Simulation summary

HSE06 hybrid DFT predicts that CuCrSe2 (copper chromium diselenide) in R3m, no. 160 has a magnetization M of 0.00 Bohr magnetons per atom.